Calculated properties

- ZrSe2 (P-3m1): DFT (LDA) average volume per atom 23.7 Å3/atom
- Pd2SiGe (P21/c), 2 + 2 superlattice: PET-OMat-S (machine-learned potential) average volume per atom 15.9 Å3/atom
- ZrClF (No. 194): DFT-PBE average volume per atom 23.3 Å3/atom
- ZnCdC2O6 (No. 148), 1:1 superlattice: MACE-MPA-0 (machine-learned potential) average volume per atom 10.9 Å3/atom